| Formula | Symmetry | Case | Theory | Result |
|---|---|---|---|---|
| SrCaNb2O6 | Pmn21 | - | PBEsol+DMFT | largest persistent d-electron local moment in the paramagnet 0.230 μ_B; maximum equal-time d-shell moment 1.497 μ_B; ratio of the quasiparticle effective mass to the band mass 1.279 |
| MnTe | I-4m2 | - | PBEsol+DMFT | largest persistent d-electron local moment in the paramagnet 4.800 μ_B; maximum equal-time d-shell moment 4.821 μ_B |
| MgVSe2 | C2/m | - | PBEsol+DMFT | largest persistent d-electron local moment in the paramagnet 2.975 μ_B; maximum equal-time d-shell moment 3.093 μ_B |
| Hf2VC2N | Imm2 | same cell size and shape as Hf2NbC2N | PBEsol+DMFT | largest persistent d-electron local moment in the paramagnet 0.486 μ_B; maximum equal-time d-shell moment 1.857 μ_B; ratio of the quasiparticle effective mass to the band mass 1.400 |
| Ba2PtNi3 | R-3m | - | PBEsol+DMFT | largest persistent d-electron local moment in the paramagnet 0.086 μ_B; maximum equal-time d-shell moment 0.928 μ_B; ratio of the quasiparticle effective mass to the band mass 1.405 |
| Ta4VFe | C2/m | - | PBEsol+DMFT | largest persistent d-electron local moment in the paramagnet 0.333 μ_B; maximum equal-time d-shell moment 1.831 μ_B; ratio of the quasiparticle effective mass to the band mass 1.218 |
| FeAuSb4 | P2/m | (001) plane strained biaxially by +3% | PBEsol+DMFT | largest persistent d-electron local moment in the paramagnet 0.578 μ_B; maximum equal-time d-shell moment 1.743 μ_B; ratio of the quasiparticle effective mass to the band mass 1.445 |
| MnPd6In | I4mm | - | PBEsol+DMFT | largest persistent d-electron local moment in the paramagnet 4.138 μ_B; maximum equal-time d-shell moment 4.215 μ_B |
| RbCrS2O8 | P-3 | applied [0001]–[1-100] shear of +3.6% | PBEsol+DMFT | largest persistent d-electron local moment in the paramagnet 2.945 μ_B; maximum equal-time d-shell moment 3.077 μ_B |
| trinickel silicide | Pm-3m | - | PBEsol+DMFT | largest persistent d-electron local moment in the paramagnet 0.066 μ_B; maximum equal-time d-shell moment 1.002 μ_B; ratio of the quasiparticle effective mass to the band mass 1.483 |
| Mg2Sc3MnS8 | R-3m | at 1 GPa | PBEsol+DMFT | largest persistent d-electron local moment in the paramagnet 3.807 μ_B; maximum equal-time d-shell moment 3.949 μ_B |
| Hf2V3N5 | P-6m2 | same cell size and shape as Nb2V3N5 | PBEsol+DMFT | largest persistent d-electron local moment in the paramagnet 0.118 μ_B; maximum equal-time d-shell moment 1.665 μ_B; ratio of the quasiparticle effective mass to the band mass 1.117 |
| Ti4Mn3Pd | P4/mmm | - | PBEsol+DMFT | largest persistent d-electron local moment in the paramagnet 0.700 μ_B; maximum equal-time d-shell moment 2.098 μ_B; ratio of the quasiparticle effective mass to the band mass 1.466 |
| TiCoNiAl | P4222 | - | PBEsol+DMFT | largest persistent d-electron local moment in the paramagnet 0.188 μ_B; maximum equal-time d-shell moment 1.601 μ_B; ratio of the quasiparticle effective mass to the band mass 1.313 |
| La2CoPtGa4Al8 | I4/mmm | - | PBEsol+DMFT | largest persistent d-electron local moment in the paramagnet 0.060 μ_B; maximum equal-time d-shell moment 1.288 μ_B; ratio of the quasiparticle effective mass to the band mass 1.037 |
| Ti2VS2Se4 | P3m1 | - | PBEsol+DMFT | largest persistent d-electron local moment in the paramagnet 0.613 μ_B; maximum equal-time d-shell moment 1.864 μ_B; ratio of the quasiparticle effective mass to the band mass 1.538 |